DFT results

crystal & case & method & remark & net spin on all the C atoms [electrons] & net spin on all the Si atoms [electrons] & net spin on all the Ta atoms [electrons] \\
\hline
4H-silicon carbide & point defect Ta_Si, 4H polytype, silicon k site, 0 charge state, spin-1/2, approximate point group C1 & PBEsol on HSE06 geometries & not fully relaxed & 0.24 & 0.29 & 0.47 \\